DFT results

Calculations on Sc4SnGeC in Cmcm, orthorhombic with r²SCAN yield an average Sc Bader charge of 1.58 e, an average Sn Bader charge of -2.02 e, an average Ge Bader charge of -2.07 e and an average C Bader charge of -2.24 e.
Calculations on SrCoAsO6 in P312, trigonal with r2SCAN+U yield an average Sr Bader charge of 1.72 e, an average Co Bader charge of 1.79 e, an average As Bader charge of 2.88 e and an average O Bader charge of -1.06 e.
With r2SCAN+rVV10, we obtain for Cs6PbI8 in R-3, rhombohedral an average Cs Bader charge of 0.81 e, an average Pb Bader charge of 1.02 e and an average I Bader charge of -0.74 e.
With r2SCAN+rVV10, we obtain for MgTe in P4/m, tetragonal an average Mg Bader charge of 1.61 e and an average Te Bader charge of -1.61 e.
With r²SCAN, we obtain for MnPdAs2 in Pmn21, orthorhombic an average Mn Bader charge of 0.92 e, an average Pd Bader charge of -0.13 e and an average As Bader charge of -0.39 e.
With r²SCAN, we obtain for La2Sn5 in Cmmm, orthorhombic an average La Bader charge of 1.35 e and an average Sn Bader charge of -0.54 e.
With r²SCAN, we obtain for FeSbTe in Pmn21, orthorhombic an average Fe Bader charge of 0.19 e, an average Sb Bader charge of 0.09 e and an average Te Bader charge of -0.28 e.
With r²SCAN, we obtain for Nb3VIr4 in P2/m, monoclinic an average Nb Bader charge of 1.24 e, an average V Bader charge of 1.19 e and an average Ir Bader charge of -1.23 e.
Calculations on Sr2UVS6 in P-1 with r²SCAN yield an average Sr Bader charge of 1.59 e, an average U Bader charge of 2.13 e, an average V Bader charge of 1.59 e and an average S Bader charge of -1.15 e.
With r²SCAN, we obtain for FePt2Au in R-3m an average Fe Bader charge of 0.75 e, an average Pt Bader charge of -0.37 e and an average Au Bader charge of -0.02 e.
Calculations on Sr2NiZnGa2 in Ibam, orthorhombic with r²SCAN yield an average Sr Bader charge of 1.26 e, an average Ni Bader charge of -0.53 e, an average Zn Bader charge of -0.31 e and an average Ga Bader charge of -0.84 e.
With r2SCAN+rVV10, we obtain for RbAgZnTe2 in Cmme, orthorhombic an average Rb Bader charge of 0.82 e, an average Ag Bader charge of 0.07 e, an average Zn Bader charge of 0.60 e and an average Te Bader charge of -0.75 e.
With r²SCAN, we obtain for PdCu3Au7 in P3m1, trigonal an average Pd Bader charge of -0.06 e, an average Cu Bader charge of 0.34 e and an average Au Bader charge of -0.14 e.
With r²SCAN, we obtain for Sc5CO5 in C2/m, monoclinic an average Sc Bader charge of 1.88 e, an average C Bader charge of -2.19 e and an average O Bader charge of -1.44 e.
With r2SCAN+rVV10, we obtain for K3Np2PuS6 in C2/m an average K Bader charge of 0.80 e, an average Np Bader charge of 1.89 e, an average Pu Bader charge of 1.78 e and an average S Bader charge of -1.33 e.
Calculations on TlMnGaSe3 in P21/m with r2SCAN+rVV10 yield an average Tl Bader charge of 0.55 e, an average Mn Bader charge of 1.13 e, an average Ga Bader charge of 1.04 e and an average Se Bader charge of -0.90 e.
Calculations on BaTiO3 in C2/c, monoclinic with r²SCAN yield an average Ba Bader charge of 1.62 e, an average Ti Bader charge of 2.20 e and an average O Bader charge of -1.27 e.
With r²SCAN, we obtain for NaEuS2 in R-3m, rhombohedral an average Na Bader charge of 0.87 e, an average Eu Bader charge of 1.76 e and an average S Bader charge of -1.31 e.
With r²SCAN, we obtain for Fe3Ni12Al in P4/mmm an average Fe Bader charge of 0.53 e, an average Ni Bader charge of -0.30 e and an average Al Bader charge of 2.03 e.
With r²SCAN, we obtain for LaScSi3 in Cmcm an average La Bader charge of 1.34 e, an average Sc Bader charge of 1.49 e and an average Si Bader charge of -0.94 e.
Calculations on MnPd5P in P4/mmm with r²SCAN yield an average Mn Bader charge of 0.97 e, an average Pd Bader charge of -0.21 e and an average P Bader charge of 0.08 e.
With r²SCAN, we obtain for YPdSn3 in I4mm an average Y Bader charge of 1.66 e, an average Pd Bader charge of -0.98 e and an average Sn Bader charge of -0.23 e.
With r²SCAN, we obtain for LaPd6Au in P4/mmm, tetragonal an average La Bader charge of 1.45 e, an average Pd Bader charge of -0.21 e and an average Au Bader charge of -0.20 e.
With r²SCAN, we obtain for Sr5Ca2 in C2/m, monoclinic an average Sr Bader charge of 0.47 e and an average Ca Bader charge of -1.16 e.
With r²SCAN, we obtain for La4NiSb in P21/m an average La Bader charge of 0.90 e, an average Ni Bader charge of -1.81 e and an average Sb Bader charge of -1.80 e.
With r²SCAN, we obtain for ordered VGa0.75Al0.25 in Pm, monoclinic an average V Bader charge of 0.47 e, an average Ga Bader charge of -0.74 e and an average Al Bader charge of 0.33 e.
Calculations on YHf2Ga4 in I4/mmm with r²SCAN yield an average Y Bader charge of 1.60 e, an average Hf Bader charge of 1.04 e and an average Ga Bader charge of -0.92 e.
With r²SCAN, we obtain for ErMgPd in P-62m, hexagonal an average Er Bader charge of 1.46 e, an average Mg Bader charge of 1.37 e and an average Pd Bader charge of -2.83 e.
Calculations on ordered Ba0.75Sr0.25O in Cmmm, orthorhombic with r²SCAN yield an average Ba Bader charge of 1.47 e, an average Sr Bader charge of 1.56 e and an average O Bader charge of -1.49 e.
With r²SCAN, we obtain for CaPtZn2Si in Imm2, orthorhombic an average Ca Bader charge of 1.42 e, an average Pt Bader charge of -1.50 e, an average Zn Bader charge of 0.00 e and an average Si Bader charge of 0.09 e.
With r²SCAN, we obtain for U3Hf2ZrN6 in C2/m, monoclinic an average U Bader charge of 1.53 e, an average Hf Bader charge of 2.18 e, an average Zr Bader charge of 2.07 e and an average N Bader charge of -1.84 e.
With r2SCAN+rVV10, we obtain for Ag2PbF6 in P-1, triclinic an average Ag Bader charge of 1.24 e, an average Pb Bader charge of 1.66 e and an average F Bader charge of -0.69 e.